Computed values

crystal  system  functional  remark  result
nitrogen substituting for oxygen near the interface of amorphous HfO2 on amorphous InGa3Zn2O8  2.3 Å into the amorphous InGa3Zn2O8 from interface 1, at a site bonded to 2 Ga + 1 In  TASK  one site in one model; a metastable level in HSE06; includes a wider rearrangement of the stack; not converged with the cell's size; its depth differs with its charge; the same calculation in HSE06 missed its lab check  +4/+3 trap level above the valence band edge of amorphous InGa3Zn2O8 1.49 eV; +4/0 trap level above the valence band edge of amorphous InGa3Zn2O8 1.34 eV
interstitial-type O defect near the boundary of non-crystalline Al2O3 on non-crystalline InGa3Zn2O8  1.9 Å into the amorphous InGa3Zn2O8 from interface 1, bonded to 2 Ga + 1 Zn at charge +1, bonded to 1 Ga + 1 In + 1 Zn at charge -2  HISS  one site in one model; the defect moves or rebonds away from this site; the same calculation in HSE06 missed its lab check  +1/0 trap level above the valence band edge of amorphous InGa3Zn2O8 2.14 eV